Within DFT (PBEsol), S on the O site ($\mathrm{S_{O}}$) in bixbyite In$_2$O$_3$ [Ia$\bar{3}$] (charge-neutral) is found to have a distance from S to In (the 4th nearest In) of 2.49 Å and a stretching force constant between S and In (the 4th nearest In) of 5.9 eV/Å².
S on the As site ($\mathrm{S_{As}}$) in ZB InAs (net charge +1 e) was studied in DFT (PBEsol), where its distance from S to In (the 4 nearest In) equals 2.68 Å.